Relaxed structures from a DFT study of Hf on Si's site next to a vacancy of N in Si3N4 (P63/m)

They can include metastable forms and reference structures, such as a clean host or a free molecule. Learned potentials proposed many of the starting structures, and made any amorphous part.

A periodic cell (HfN95Si71, charge +2, net moment 1 μB), relaxed in HSE06:
167
Lattice="0 -13.173 0 11.4082 -6.5865 0 -3.8027 6.5865 11.6245" pbc="T T T"
N 8.592 -15.308 0.726
Si 6.053 -14.358 0.727
Si 10.037 -14.306 0.728
Si 2.236 -14.142 0.725
N 5.272 -12.9 0.728
N 1.37 -11.173 0.723
N 8.949 -11.215 0.729
Si -0.224 -10.486 0.722
Si 7.387 -10.474 0.73
N -0.015 -8.777 0.728
N 7.609 -8.769 0.723
N 4.822 -8.738 0.726
Si 1.581 -8.107 0.727
Si 9.202 -8.108 0.723
Si 6.23 -7.726 0.724
N 1.379 -6.387 0.726
N 9.029 -6.385 0.723
N 5.262 -4.55 0.724
Hf 3.506 -3.544 0.724
N 1.07 -2.236 0.725
N 10.382 -17.572 2.173
Si 7.894 -15.899 2.212
N 6.315 -15.091 2.195
N 9.985 -13.377 2.186
N 2.344 -13.319 2.193
Si 5.178 -11.95 2.219
Si 9.785 -11.656 2.184
Si 2.2 -11.575 2.189
N 6.586 -10.972 2.19
N 3.799 -10.946 2.168
Si 4.014 -9.22 2.179
N 2.417 -8.553 2.183
N 10.049 -8.552 2.171
N 6.197 -6.785 2.179
Si 1.326 -5.472 2.204
Si 9.003 -5.45 2.18
Si 6.027 -5.067 2.178
N -0.031 -4.406 2.175
N 7.626 -4.405 2.194
Si 0.197 -2.709 2.205
N 2.691 -4.432 2.292
N 3.801 -2.212 3.435
N 8.65 -15.355 3.649
Si 5.389 -14.669 3.623
Si 10.042 -14.318 3.646
N 5.193 -12.954 3.624
N 1.37 -11.177 3.639
N 8.971 -11.203 3.64
Si -0.224 -10.491 3.632
Si 7.398 -10.481 3.647
N -0.004 -8.784 3.64
N 7.61 -8.771 3.63
N 4.82 -8.748 3.634
Si 1.585 -8.12 3.647
Si 9.204 -8.106 3.634
Si 6.228 -7.732 3.635
N 9.027 -6.384 3.631
N 5.184 -4.604 3.633
N 1.017 -2.178 3.632
Si 2.404 -1.153 3.618
N 1.37 -6.406 3.657
Si 3.581 -3.952 3.671
Si 5.183 -12.009 5.096
Si 2.216 -11.651 5.08
N 3.804 -10.974 5.075
N 6.583 -10.993 5.088
Si 4.013 -9.255 5.086
N 2.423 -8.563 5.098
N -1.404 -6.789 5.097
N 6.197 -6.786 5.086
Si 1.373 -5.437 5.096
Si 8.984 -5.433 5.082
Si -1.593 -5.064 5.091
Si 6.017 -5.065 5.092
N 0 -4.389 5.086
N 2.783 -4.414 5.117
N 7.605 -4.386 5.085
Si 0.208 -2.675 5.095
Si 7.815 -2.674 5.09
N -1.374 -1.975 5.083
N 6.217 -1.967 5.062
N 2.411 -0.213 5.065
N -1.024 2.177 5.076
N 8.616 -15.336 6.537
N 5.21 -12.968 6.535
N 1.378 -11.21 6.528
N 8.978 -11.21 6.542
Si -0.206 -10.505 6.518
Si 7.394 -10.497 6.541
N 4.813 -8.752 6.538
N 7.602 -8.782 6.538
Si 1.59 -8.106 6.548
Si 9.194 -8.108 6.534
Si -1.382 -7.741 6.545
Si 6.224 -7.738 6.538
N 1.408 -6.383 6.55
N 9.01 -6.383 6.529
N 5.182 -4.609 6.543
N 1.02 -2.171 6.538
N 3.803 -2.196 6.494
Si 5.393 -1.518 6.531
Si 2.422 -1.155 6.53
N -0.002 -8.786 6.581
Si 3.597 -3.914 6.554
Si 5.183 -12.018 7.988
N 3.802 -10.975 7.986
N 6.581 -10.998 7.988
Si 4.013 -9.262 7.984
N 2.413 -8.557 8.016
N -1.392 -6.799 8.009
N 6.194 -6.785 7.988
Si 1.38 -5.422 7.986
Si -1.59 -5.063 7.99
Si 6.015 -5.062 7.993
N 0.001 -4.387 7.998
N 2.781 -4.404 8.001
N 7.607 -4.387 7.996
Si 0.21 -2.667 7.99
Si 7.812 -2.675 7.982
N -1.376 -1.974 7.985
N 6.228 -1.973 7.982
N 2.402 -0.204 7.981
Si -2.43 1.148 7.979
Si 2.215 1.518 7.981
N -1.02 2.173 7.957
Si 7.38 -10.49 9.434
N 4.846 -8.77 9.427
N 7.601 -8.784 9.447
Si 6.238 -7.731 9.434
N -2.434 -4.59 9.432
N 5.17 -4.612 9.444
Si 3.597 -3.895 9.439
N 1.019 -2.162 9.442
N 3.809 -2.185 9.435
Si -2.218 -1.533 9.432
Si 5.402 -1.518 9.436
Si 2.425 -1.147 9.437
N -2.433 0.181 9.42
N 5.224 0.202 9.438
N 1.381 1.978 9.439
Si -0.222 2.634 9.402
N -2.787 4.411 9.442
Si 1.586 -8.083 9.455
Si -1.399 -7.739 9.456
N 1.392 -6.368 9.456
N -0.002 -8.799 9.641
N -1.112 2.154 10.782
Si 5.2 -12.036 10.89
N 3.823 -10.992 10.878
N 6.58 -10.987 10.896
Si 4.091 -9.313 10.864
N 2.511 -8.505 10.883
N 6.181 -6.79 10.895
N -1.459 -6.732 10.881
Si 1.375 -5.364 10.862
Si 5.983 -5.069 10.899
Si -1.603 -4.988 10.882
N -0.004 -4.359 10.906
N 2.784 -4.385 10.894
N 7.575 -4.405 10.905
Si 7.802 -2.709 10.87
Si 0.211 -2.633 10.897
N -1.385 -1.966 10.897
N 6.245 -1.965 10.898
N 2.396 -0.199 10.893
Si -2.477 1.114 10.872
Si 2.224 1.518 10.894

A periodic cell (HfN95Si71, charge +1), relaxed in HSE06:
167
Lattice="0 -13.173 0 11.4082 -6.5865 0 -3.8027 6.5865 11.6245" pbc="T T T"
N 8.614 -15.335 0.726
Si 5.417 -14.59 0.728
Si 10.027 -14.323 0.727
Si 2.481 -14.196 0.722
N 5.207 -12.902 0.73
N 1.379 -11.182 0.72
N 8.963 -11.205 0.73
Si -0.217 -10.493 0.718
Si 7.392 -10.482 0.733
N -0.007 -8.781 0.725
N 7.623 -8.771 0.725
N 4.825 -8.733 0.727
Si 1.585 -8.107 0.726
Si 9.215 -8.096 0.722
Si 6.241 -7.728 0.726
N 1.388 -6.384 0.726
N 9.007 -6.374 0.719
N 5.248 -4.602 0.725
Hf 3.485 -3.632 0.725
N 1.199 -2.257 0.723
N 10.39 -17.588 2.165
Si 7.814 -15.843 2.174
N 6.211 -15.12 2.164
N 9.998 -13.376 2.18
N 2.4 -13.336 2.19
Si 5.181 -11.974 2.2
Si 9.795 -11.653 2.18
Si 2.215 -11.598 2.181
N 6.587 -10.975 2.189
N 3.805 -10.942 2.181
Si 4.017 -9.225 2.183
N 2.42 -8.55 2.185
N 10.085 -8.535 2.158
N 6.21 -6.79 2.185
Si 1.319 -5.48 2.216
Si 8.985 -5.428 2.172
Si 6.029 -5.071 2.188
N -0.023 -4.395 2.172
N 7.611 -4.378 2.193
Si 0.245 -2.697 2.186
N 2.685 -4.457 2.337
N 3.79 -2.221 3.505
N 8.605 -15.33 3.626
Si 5.385 -14.683 3.626
Si 10.023 -14.326 3.633
N 5.198 -12.961 3.629
N 1.374 -11.193 3.631
N 8.976 -11.203 3.636
Si -0.221 -10.506 3.619
Si 7.4 -10.487 3.641
N -0.017 -8.796 3.634
N 7.625 -8.775 3.624
N 4.825 -8.746 3.64
Si 1.575 -8.129 3.646
Si 9.219 -8.102 3.618
Si 6.238 -7.737 3.639
N 9.017 -6.381 3.618
N 5.176 -4.622 3.644
N 1.024 -2.173 3.635
Si 2.415 -1.151 3.626
N 1.353 -6.417 3.668
Si 3.578 -3.955 3.697
Si 5.184 -12.015 5.089
Si 2.219 -11.653 5.077
N 3.807 -10.975 5.079
N 6.586 -10.995 5.085
Si 4.014 -9.256 5.09
N 2.42 -8.569 5.096
N -1.411 -6.794 5.087
N 6.204 -6.793 5.093
Si 1.369 -5.445 5.105
Si 8.98 -5.437 5.073
Si -1.592 -5.069 5.085
Si 6.017 -5.07 5.098
N 0 -4.391 5.085
N 2.78 -4.428 5.141
N 7.604 -4.389 5.085
Si 0.211 -2.677 5.089
Si 7.806 -2.674 5.077
N -1.369 -1.971 5.076
N 6.212 -1.974 5.073
N 2.411 -0.211 5.074
N -1.025 2.168 5.063
N 8.615 -15.343 6.528
N 5.21 -12.97 6.535
N 1.377 -11.212 6.523
N 8.979 -11.209 6.538
Si -0.209 -10.511 6.503
Si 7.394 -10.502 6.539
N 4.811 -8.754 6.547
N 7.602 -8.788 6.537
Si 1.585 -8.112 6.547
Si 9.193 -8.113 6.527
Si -1.386 -7.745 6.535
Si 6.223 -7.743 6.544
N 9.004 -6.39 6.519
N 1.019 -2.172 6.537
N 3.803 -2.202 6.514
Si 5.392 -1.52 6.537
Si 2.424 -1.158 6.533
N -0.006 -8.791 6.561
N 1.403 -6.389 6.557
N 5.183 -4.616 6.551
Si 3.597 -3.919 6.57
N -1.023 2.157 7.934
Si 5.18 -12.02 7.988
N 3.801 -10.976 7.986
N 6.582 -11.003 7.987
Si 4.004 -9.259 7.997
N 2.406 -8.566 8.009
N -1.397 -6.798 7.993
N 6.193 -6.793 7.995
Si 1.38 -5.429 7.998
Si -1.587 -5.065 7.986
Si 6.016 -5.069 8
N 0.003 -4.388 7.994
N 2.783 -4.408 8.014
N 7.607 -4.391 7.995
Si 0.212 -2.67 7.991
Si 7.815 -2.678 7.98
N -1.379 -1.98 7.982
N 6.234 -1.969 7.988
N 2.408 -0.208 7.981
Si -2.434 1.14 7.97
Si 2.215 1.515 7.978
Si 7.383 -10.505 9.437
N 7.588 -8.795 9.444
Si -1.389 -7.737 9.442
Si 6.22 -7.739 9.446
N -2.43 -4.606 9.433
N 5.176 -4.614 9.45
N 1.024 -2.16 9.439
N 3.823 -2.189 9.447
Si -2.228 -1.543 9.429
Si 5.418 -1.514 9.449
Si 2.437 -1.151 9.438
N -2.45 0.169 9.409
N 5.216 0.207 9.443
N 1.373 1.962 9.43
Si -0.226 2.631 9.377
N -2.78 4.415 9.433
N 4.802 -8.744 9.451
Si 1.581 -8.098 9.455
N 1.394 -6.376 9.457
Si 3.599 -3.901 9.453
N -0.014 -8.808 9.569
N -1.118 2.129 10.737
Si 5.183 -12.014 10.891
N 3.808 -10.965 10.879
N 6.588 -11.002 10.894
Si 4.012 -9.256 10.902
N 2.408 -8.535 10.916
N 6.195 -6.789 10.9
N -1.403 -6.749 10.878
Si 1.378 -5.387 10.885
Si 5.993 -5.067 10.904
Si -1.589 -5.011 10.884
N 0.002 -4.355 10.893
N 2.784 -4.389 10.902
N 7.584 -4.395 10.908
Si 0.214 -2.638 10.896
N -1.383 -1.963 10.892
N 6.283 -1.948 10.909
N 2.408 -0.203 10.891
Si -2.483 1.106 10.86
Si 2.226 1.515 10.887
Si -3.558 3.89 10.884

A periodic cell (HfN95Si71, net moment 1 μB), relaxed in HSE06:
167
Lattice="0 -13.173 0 11.4082 -6.5865 0 -3.8027 6.5865 11.6245" pbc="T T T"
N 8.642 -15.362 0.726
Si 5.395 -14.684 0.727
Si 10.029 -14.327 0.728
Si 2.421 -14.234 0.723
N 5.208 -12.945 0.729
N 1.379 -11.168 0.721
N 8.955 -11.211 0.73
Si -0.215 -10.486 0.719
Si 7.382 -10.488 0.732
N 0.002 -8.774 0.726
N 7.605 -8.776 0.725
N 4.821 -8.741 0.726
Si 1.592 -8.094 0.726
Si 9.196 -8.102 0.723
Si 6.229 -7.725 0.725
N 1.399 -6.371 0.726
N 9.013 -6.378 0.721
N 5.247 -4.6 0.725
Hf 3.485 -3.498 0.725
N 1.055 -2.221 0.724
N 10.396 -17.589 2.168
Si 7.833 -15.847 2.182
N 6.274 -15.095 2.187
N 9.991 -13.381 2.183
N 2.358 -13.331 2.189
Si 5.178 -12.003 2.182
Si 9.791 -11.659 2.181
Si 2.208 -11.605 2.179
N 3.804 -10.955 2.178
N 6.578 -10.984 2.187
Si 4.016 -9.239 2.18
N 10.039 -8.55 2.172
N 2.426 -8.546 2.184
N 6.206 -6.788 2.185
Si 1.341 -5.451 2.21
Si 8.988 -5.43 2.175
Si 6.022 -5.06 2.172
N -0.033 -4.4 2.18
N 7.619 -4.384 2.201
Si 0.204 -2.694 2.184
N 2.683 -4.412 2.336
N 3.801 -2.209 3.501
N 8.633 -15.35 3.64
Si 5.405 -14.683 3.616
Si 10.03 -14.326 3.638
N 5.197 -12.962 3.631
N 1.377 -11.18 3.634
N 8.968 -11.208 3.638
Si -0.217 -10.499 3.62
Si 7.389 -10.492 3.638
N -0.006 -8.788 3.635
N 7.608 -8.779 3.634
N 4.821 -8.75 3.637
Si 1.583 -8.117 3.642
Si 9.199 -8.105 3.628
Si 6.228 -7.734 3.635
N 9.017 -6.382 3.625
N 5.179 -4.619 3.644
N 1.009 -2.166 3.63
Si 2.41 -1.15 3.611
N 1.367 -6.405 3.66
Si 3.581 -3.944 3.687
Si 5.181 -12.016 5.085
Si 2.218 -11.653 5.075
N 3.805 -10.974 5.08
N 6.582 -10.996 5.088
Si 4.013 -9.257 5.088
N 2.424 -8.56 5.095
N -1.407 -6.792 5.092
N 6.2 -6.791 5.092
Si 1.374 -5.437 5.099
Si 8.982 -5.434 5.077
Si -1.593 -5.067 5.085
Si 6.016 -5.067 5.093
N -0.001 -4.389 5.086
N 2.783 -4.419 5.139
N 7.606 -4.389 5.093
Si 0.208 -2.673 5.085
Si 7.814 -2.674 5.083
N -1.378 -1.974 5.081
N 6.221 -1.971 5.076
N 2.405 -0.212 5.069
N -1.021 2.17 5.065
N 8.617 -15.341 6.536
N 5.21 -12.969 6.535
N 1.379 -11.21 6.524
N 8.978 -11.209 6.538
Si -0.205 -10.507 6.506
Si 7.393 -10.501 6.539
N 4.815 -8.756 6.541
N 7.602 -8.786 6.54
Si 1.589 -8.106 6.547
Si 9.193 -8.109 6.533
Si -1.383 -7.743 6.543
Si 6.223 -7.741 6.542
N 9.008 -6.386 6.525
N 1.016 -2.17 6.535
N 3.802 -2.199 6.512
Si 5.393 -1.519 6.533
Si 2.422 -1.156 6.528
N -0.002 -8.787 6.56
N 1.403 -6.384 6.553
N 5.182 -4.614 6.551
Si 3.597 -3.917 6.568
N -1.019 2.167 7.936
Si 5.18 -12.019 7.988
N 3.802 -10.977 7.98
N 6.584 -11.003 7.987
Si 4.011 -9.261 7.994
N 2.417 -8.559 8.003
N -1.4 -6.798 8
N 6.195 -6.79 7.993
Si 1.377 -5.429 7.999
Si -1.589 -5.065 7.989
Si 6.016 -5.066 8
N 0 -4.387 7.99
N 2.779 -4.408 8.01
N 7.607 -4.388 7.996
Si 0.21 -2.67 7.989
Si 7.813 -2.673 7.988
N -1.377 -1.973 7.984
N 6.226 -1.972 7.986
N 2.403 -0.207 7.979
Si -2.428 1.149 7.977
Si 2.214 1.517 7.982
Si 7.387 -10.498 9.438
N 4.83 -8.765 9.437
N 7.598 -8.788 9.444
Si 6.226 -7.74 9.443
N -2.428 -4.593 9.431
N 5.168 -4.619 9.448
N 1.019 -2.163 9.439
N 3.806 -2.193 9.438
Si -2.22 -1.531 9.435
Si 5.398 -1.517 9.441
Si 2.427 -1.149 9.439
N -2.436 0.181 9.417
N 5.216 0.205 9.439
N 1.376 1.965 9.43
Si -0.222 2.642 9.387
N -2.795 4.421 9.442
Si 1.602 -8.097 9.463
Si -1.393 -7.736 9.46
N 1.393 -6.375 9.452
Si 3.589 -3.906 9.455
N -0.002 -8.795 9.572
N -1.119 2.175 10.739
Si 5.185 -12.016 10.891
N 3.816 -10.971 10.872
N 6.593 -11.002 10.893
Si 4.03 -9.26 10.895
N 2.471 -8.509 10.892
N 6.188 -6.794 10.899
N -1.446 -6.743 10.881
Si 1.374 -5.416 10.901
Si 5.989 -5.073 10.904
Si -1.596 -5.017 10.887
N 0.001 -4.368 10.894
N 2.775 -4.397 10.902
N 7.574 -4.4 10.9
Si 0.213 -2.652 10.896
Si 7.81 -2.694 10.889
N -1.377 -1.959 10.893
N 6.237 -1.963 10.898
N 2.404 -0.202 10.888
Si -2.461 1.135 10.867
Si 2.219 1.526 10.902

A periodic cell (HfN95Si71, charge -1), relaxed in HSE06:
167
Lattice="0 -13.173 0 11.4082 -6.5865 0 -3.8027 6.5865 11.6245" pbc="T T T"
N 8.624 -15.354 0.726
Si 5.392 -14.699 0.722
Si 10.027 -14.332 0.728
N 5.219 -12.972 0.723
N 1.374 -11.197 0.683
N 8.969 -11.215 0.728
Si -0.214 -10.498 0.705
Si 7.39 -10.502 0.736
N 0.002 -8.783 0.723
Si 1.597 -8.11 0.73
Si 9.196 -8.109 0.724
N 1.4 -6.386 0.734
N 9.025 -6.382 0.718
Si 3.576 -3.911 0.749
N 1.011 -2.181 0.706
N 3.799 -2.197 0.705
Si 2.416 -1.163 0.674
N 4.827 -8.789 0.762
N 7.613 -8.796 0.773
Si 6.226 -7.765 0.817
N 5.158 -4.609 0.819
N 10.373 -17.577 2.149
N 2.389 -13.387 2.102
Si 2.202 -11.666 2.127
Si 7.813 -15.854 2.177
N 6.234 -15.141 2.174
N 9.993 -13.383 2.178
Si 5.18 -12.027 2.179
Si 9.81 -11.659 2.173
N 3.795 -10.994 2.177
N 6.583 -11.006 2.187
Si 4.008 -9.278 2.199
N 2.429 -8.557 2.187
N 10.034 -8.559 2.176
Si 1.373 -5.437 2.188
Si 8.98 -5.436 2.17
Si 6.005 -5.08 2.237
N -0.01 -4.401 2.164
N 2.766 -4.412 2.199
N 7.598 -4.398 2.197
Si 0.206 -2.685 2.161
N 6.196 -6.803 2.256
N 1.353 -11.193 3.542
Si 2.425 -1.178 3.54
N 8.618 -15.346 3.628
Si 5.395 -14.697 3.627
Si 10.022 -14.329 3.63
N 5.222 -12.971 3.633
N 8.982 -11.202 3.625
Si -0.228 -10.493 3.603
Si 7.393 -10.503 3.636
N -0.005 -8.778 3.625
Si 1.589 -8.11 3.638
Si 9.2 -8.11 3.631
N 1.409 -6.384 3.642
N 9.012 -6.385 3.624
Si 3.586 -3.915 3.643
N 1.024 -2.2 3.598
N 3.811 -2.209 3.587
N 4.82 -8.779 3.655
N 7.607 -8.789 3.659
Si 6.222 -7.754 3.684
N 5.165 -4.626 3.675
N 2.402 -0.21 4.912
Si 2.179 -11.678 4.984
N -1.086 2.224 5.04
Si 5.175 -12.016 5.085
N 3.785 -10.986 5.076
N 6.591 -10.997 5.093
Si 4.007 -9.273 5.103
N 2.426 -8.556 5.09
N -1.411 -6.784 5.075
N 6.201 -6.789 5.12
Si 1.392 -5.431 5.094
Si 8.967 -5.426 5.072
Si -1.57 -5.057 5.068
Si 5.997 -5.065 5.119
N 0.017 -4.387 5.073
N 2.783 -4.402 5.099
N 7.585 -4.392 5.094
Si 0.236 -2.663 5.079
Si 7.814 -2.678 5.08
N -1.36 -1.964 5.078
N 6.232 -1.972 5.079
N 1.276 -11.233 6.345
N 8.62 -15.341 6.532
N 5.246 -12.964 6.541
N 9.02 -11.178 6.516
Si -0.234 -10.49 6.49
Si 7.437 -10.485 6.522
N -0.01 -8.77 6.533
N 7.626 -8.769 6.545
N 4.829 -8.745 6.542
Si 1.59 -8.117 6.545
Si 9.223 -8.094 6.537
Si -1.385 -7.73 6.528
N 1.424 -6.383 6.549
N 9.026 -6.369 6.532
Si 3.582 -3.865 6.546
N 3.801 -2.16 6.505
N 1.036 -2.147 6.52
Si 5.391 -1.522 6.532
Si 2.428 -1.023 6.485
Si 6.237 -7.738 6.561
N 5.163 -4.604 6.563
Si 5.307 -12.007 7.988
N 3.98 -10.953 7.998
N 6.701 -11.015 7.984
Si 4.044 -9.259 8
N 2.432 -8.592 7.994
N -1.413 -6.772 7.973
N 6.205 -6.784 8.009
Si 1.398 -5.419 7.994
Si 6.007 -5.056 8.006
Si -1.563 -5.041 7.975
N 0.026 -4.369 7.986
N 2.784 -4.378 8
N 7.607 -4.389 7.992
Si 7.812 -2.672 7.982
Si 0.258 -2.641 7.992
N 6.228 -1.973 7.987
N -1.348 -1.949 7.992
Si -2.41 1.165 7.991
Hf 2.256 1.195 7.992
N -1 2.177 7.989
Si 7.436 -10.484 9.445
N -0.009 -8.772 9.433
Si 1.591 -8.118 9.442
Si -1.384 -7.733 9.417
N 1.426 -6.383 9.44
N -2.389 -4.589 9.432
Si -2.185 -1.507 9.448
Si 5.39 -1.522 9.444
N -2.384 0.217 9.45
N 5.247 0.209 9.435
N -2.788 4.416 9.431
N 7.626 -8.768 9.451
N 4.829 -8.742 9.46
Si 6.237 -7.735 9.458
N 5.163 -4.606 9.451
Si 3.582 -3.865 9.455
N 3.8 -2.16 9.479
N 1.035 -2.148 9.464
Si 2.427 -1.023 9.498
Si -0.233 2.682 9.487
N 1.279 1.942 9.639
Si 5.176 -12.013 10.891
N 3.788 -10.983 10.918
N 6.588 -10.991 10.874
Si 4.01 -9.269 10.898
N 2.428 -8.556 10.897
N -1.411 -6.786 10.862
N 6.2 -6.788 10.907
Si 1.393 -5.433 10.895
Si -1.57 -5.058 10.876
Si 5.996 -5.065 10.898
N 0.018 -4.389 10.898
N 2.786 -4.403 10.904
N 7.583 -4.393 10.89
Si 0.236 -2.665 10.905
Si 7.811 -2.681 10.883
N -1.359 -1.963 10.907
N 6.229 -1.974 10.896
Si -2.443 1.159 10.91
N -1.084 2.217 10.936
Si 2.181 1.496 11.001
N 2.402 -0.21 11.07

A periodic cell (HfN95Si71, charge -2, net moment 1 μB), relaxed in HSE06:
167
Lattice="0 -13.173 0 11.4082 -6.5865 0 -3.8027 6.5865 11.6245" pbc="T T T"
N 8.67 -15.391 0.728
Si 5.373 -14.754 0.727
Si 10.026 -14.329 0.732
N 5.23 -12.952 0.728
N 8.939 -11.223 0.732
N 1.388 -11.118 0.721
Si -0.213 -10.478 0.72
Si 7.371 -10.49 0.732
N 0.003 -8.766 0.726
N 7.593 -8.777 0.725
N 4.818 -8.733 0.722
Si 1.591 -8.079 0.726
Si 9.189 -8.112 0.723
Si 6.225 -7.715 0.72
N 1.375 -6.368 0.726
N 9.021 -6.383 0.722
N 5.25 -4.596 0.722
Hf 3.426 -3.329 0.724
N 0.925 -2.195 0.726
Si 2.404 -1.12 0.723
Si 6.01 -5.043 2.149
N 10.405 -17.595 2.171
Si 7.85 -15.85 2.191
N 6.339 -15.058 2.206
N 9.971 -13.388 2.19
N 2.309 -13.291 2.18
Si 5.174 -12.017 2.168
Si 9.782 -11.666 2.183
Si 2.203 -11.593 2.176
N 6.571 -10.978 2.192
N 3.807 -10.949 2.178
Si 4.015 -9.238 2.176
N 9.998 -8.573 2.187
N 2.43 -8.533 2.183
N 6.214 -6.785 2.184
Si 1.351 -5.435 2.211
Si 8.989 -5.432 2.177
N -0.052 -4.412 2.19
N 7.63 -4.389 2.212
Si 0.18 -2.701 2.178
N 2.68 -4.438 2.356
N 3.828 -2.216 3.531
Si 2.419 -1.167 3.543
Si 5.425 -14.69 3.607
Si 10.036 -14.328 3.65
N 5.2 -12.962 3.63
N 8.958 -11.217 3.646
N 1.386 -11.146 3.641
Si -0.213 -10.495 3.623
Si 7.382 -10.494 3.64
N -0.001 -8.786 3.634
N 4.818 -8.746 3.635
Si 1.586 -8.111 3.642
Si 9.186 -8.109 3.635
Si 6.224 -7.728 3.63
N 9.021 -6.385 3.631
N 5.194 -4.618 3.646
N 0.996 -2.167 3.623
N 8.664 -15.374 3.658
N 7.595 -8.781 3.651
N 1.345 -6.409 3.665
Si 3.585 -3.953 3.662
N 2.403 -0.224 5.042
Si 5.179 -12.022 5.079
Si 2.219 -11.668 5.064
N 3.806 -10.977 5.078
N 6.581 -10.998 5.094
Si 4.013 -9.261 5.083
N 2.432 -8.552 5.094
N -1.409 -6.795 5.107
N 6.203 -6.79 5.093
Si 1.38 -5.433 5.093
Si 8.988 -5.433 5.08
Si -1.591 -5.071 5.09
Si 6.02 -5.062 5.088
N -0.002 -4.388 5.09
N 2.793 -4.426 5.137
N 7.613 -4.39 5.104
Si 0.21 -2.67 5.074
Si 7.827 -2.675 5.092
N -1.384 -1.978 5.086
N 6.242 -1.962 5.082
N -1.012 2.166 5.068
N 5.213 -12.971 6.533
N 1.389 -11.214 6.518
N 8.98 -11.217 6.544
Si -0.195 -10.51 6.511
Si 7.397 -10.505 6.542
N 4.824 -8.763 6.533
N 7.605 -8.788 6.547
Si 1.596 -8.103 6.549
Si 9.195 -8.107 6.537
Si 6.226 -7.741 6.54
N 9.009 -6.385 6.528
N 1.016 -2.17 6.529
N 3.806 -2.2 6.512
Si 5.397 -1.524 6.528
Si 2.425 -1.156 6.504
N 8.626 -15.345 6.55
N 0.007 -8.789 6.553
Si -1.376 -7.744 6.569
N 1.401 -6.382 6.551
N 5.187 -4.614 6.55
Si 3.598 -3.918 6.56
N -1.005 2.159 7.933
Si 5.183 -12.023 7.986
N 3.809 -10.98 7.97
N 6.589 -11.008 7.988
Si 4.021 -9.265 7.99
N 2.44 -8.547 7.995
N -1.4 -6.809 8.029
N 6.192 -6.79 7.99
Si 1.375 -5.433 8.002
Si -1.588 -5.08 8.001
Si 6.019 -5.064 8.001
N -0.001 -4.389 7.987
N 2.777 -4.409 8.004
N 7.609 -4.387 7.997
Si 0.211 -2.673 7.983
Si 7.818 -2.669 8.002
N -1.373 -1.969 7.984
N 6.223 -1.976 7.984
N 2.405 -0.21 7.964
Si -2.419 1.154 7.986
Si 2.218 1.516 7.981
Si 7.39 -10.494 9.439
N 4.861 -8.79 9.424
N 7.602 -8.786 9.446
Si 6.231 -7.741 9.442
N -2.421 -4.561 9.424
N 5.158 -4.626 9.445
N 1.015 -2.158 9.433
N 3.794 -2.195 9.423
Si -2.218 -1.526 9.436
Si 5.385 -1.523 9.435
Si 2.422 -1.143 9.431
N -2.456 0.176 9.412
N 5.219 0.201 9.435
N 1.392 1.965 9.423
Si -0.215 2.633 9.41
N 0.026 -8.802 9.541
Si 1.622 -8.101 9.47
Si -1.383 -7.753 9.53
N 1.395 -6.375 9.451
Si 3.581 -3.907 9.452
N -2.806 4.42 9.453
N -1.121 2.148 10.715
Si 5.187 -12.019 10.891
N 3.827 -10.976 10.862
N 6.601 -11.009 10.893
Si 4.046 -9.264 10.891
N 2.536 -8.472 10.872
N 6.167 -6.801 10.899
N -1.493 -6.703 10.891
Si 1.37 -5.43 10.913
Si 5.981 -5.078 10.906
Si -1.601 -5.006 10.89
N 0.004 -4.361 10.891
N 2.768 -4.391 10.898
N 7.556 -4.411 10.893
Si 0.213 -2.651 10.893
Si 7.787 -2.7 10.898
N 6.197 -1.985 10.885
N -1.373 -1.948 10.893
N 2.412 -0.2 10.88
Si -2.449 1.151 10.866
Si 2.208 1.541 10.92
